Calculated properties

Task: estimate the B3LYP-D4/C-PCM with no outer waters result for the aqueous [Ca(NH₃)(OH)(H₂O)₄]⁺ ion (octahedral, singlet).
Answer: O–H bond length for the most positively charged H 0.969 angstrom, ZPE 368.9 kJ mol⁻¹ and CN_Ca 6

Task: estimate the B3LYP-D4/C-PCM with no outer waters result for [Hf(C₂O₄)(OH)₄]²⁻ in aqueous solution (distorted octahedral, singlet, ligand bound by 2 carboxyl O; ligand, in any protonation state: oxalate).
Answer: O–H bond length for the most positively charged H 0.966 angstrom, ZPE 192.6 kJ mol⁻¹ and CN_Hf 6

Q: What does B3LYP-D4/C-PCM with no outer waters give for [SrCl(OH)(H₂O)₅](aq) (distorted pentagonal bipyramidal, singlet)?
A: The O–H bond length for the most positively charged H is 0.970 angstrom, the ZPE is 338.0 kJ mol⁻¹ and the CN_Sr is 7.

Task: estimate the B3LYP-D4/C-PCM with no outer waters result for the aqueous [Ni(C₂H₄NO₂)(H₂O)₄]⁺ ion (octahedral, triplet, ligand bound by 1 O on N and 1 carbonyl O, protonated at amide N; ligand, in any protonation state: acetohydroxamate) (remark: a structure keeps a stray imaginary mode).
Answer: O–H bond length for the most positively charged H 0.971 angstrom, ZPE 436.3 kJ mol⁻¹ and CN_Ni 6

Q: What does B3LYP-D4/C-PCM with no outer waters give for [Ti(C₆H₆NO₆)(OH)(H₂O)](aq) (distorted octahedral, singlet, ligand bound by 1 amine N and 3 carboxyl O; ligand, in any protonation state: nitrilotriacetate)?
A: The O–H bond length for the most positively charged H is 0.972 angstrom, the ZPE is 445.2 kJ mol⁻¹ and the CN_Ti is 6.

Task: estimate the B3LYP-D4/C-PCM with no outer waters result for the aqueous [Pb(H₃SiO₄)(H₂O)₃]⁺ ion (distorted seesaw, singlet, ligand bound by 1 O, protonated at O ×3; ligand, in any protonation state: silicate).
Answer: O–H bond length for the most positively charged H 0.969 angstrom, ZPE 313.8 kJ mol⁻¹ and CN_Pb 4

Q: What does B3LYP-D4/C-PCM with no outer waters give for aqueous-phase [Sn(C₂H₃N₃)(H₂O)₃]2+ (distorted seesaw, singlet, ligand bound by 1 ring N, protonated at ring N; ligand, in any protonation state: 1,2,4-triazole)?
A: The O–H bond length for the most positively charged H is 0.974 angstrom, the ZPE is 353.8 kJ mol⁻¹ and the CN_Sn is 4.

Q: What does B3LYP-D4/C-PCM with no outer waters give for [FeCl(OH)(H₂O)₄](aq) (octahedral, quintet)?
A: The O–H bond length for the most positively charged H is 0.971 angstrom, the ZPE is 284.4 kJ mol⁻¹ and the CN_Fe is 6.